Computed values

- 4H-SiC, Er on C's site, 4H polytype, quasi-cubic (k) C site, charge +2, 1 unpaired electron, Er relaxed off the site, no free-carrier scattering, averaged over directions: r2SCAN + T-matrix and Boltzmann transport (remark: this method missed its lab check on dopants that give free carriers; the defect's scattering is probably a little low; leaves out scattering by the defect's spin or reorientation) lattice contribution to the thermal conductivity at 300 K with 1 × 10¹⁷ defects per cm³ 420 W/mK, lattice component of the thermal conductivity at 300 K with 1 × 10¹⁸ defects per cm³ 373 W/mK, κ_lat(300 K) at a defect concentration of 1×10¹⁹ cm⁻³ 237 W/mK, κ_L at 300 K with 1 × 10²⁰ defects/cm³ 86.2 W/mK